DFT results

DFT (r2SCAN) gives Ti3Pt4Sb4 (I-42m, No. 121) an E(VB) − E(VB−1) of 0.00 eV.
DFT (r2SCAN) predicts that Y3Rh9Sn3Ge2 (P-62m, No. 189) has a stiffness coefficient c11 of 257 GPa, a stiffness coefficient c12 of 101 GPa, a stiffness coefficient c13 of 124 GPa, a stiffness coefficient c33 of 255 GPa and a stiffness coefficient c44 of 76.5 GPa.
DFT (r2SCAN) gives AgCu2O2(SO4)2 (C2/m, No. 12) a calculated insulating-spin bandgap of 0.53 eV.
r²SCAN+U predicts that Ca3LaMn4O12 (Pm, No. 6) has a stiffness coefficient c46 of -2.4 GPa.